Computed values

Compound & Case & Method & Remark & Fermi-contact hyperfine coupling a for silicon-29 [MHz] & Anisotropic part b of the silicon-29 hyperfine interaction (where A∥ = a + 2b) [MHz] \\
\hline
c-Si & Pt at a substitutional site next to N at a substitutional site, charge 0, spin 1/2, about C1 symmetry, nucleus: Si with 3 Si at 2.35 to 2.36 Å and 1 Pt at 2.37 Å, 2.37 Å from the atom with the most spin & r2SCAN on HSE06 geometries & this charge is never the stable one; the isotropic part lacks core polarization & -134 & -19.0 \\